formula	space group	theory	rigidity modulus [GPa]	E [GPa]
Al4As6O21	P-62c, #190	r2SCAN	15	41
ordered In0.75Al0.25P	P-43m, #215	r2SCAN	38	97
Cs2LiAlAsP	C2/m	r²SCAN+rVV10	18	43
Ca3Mg2O12Si2W	I41/acd, #142	r2SCAN	64	165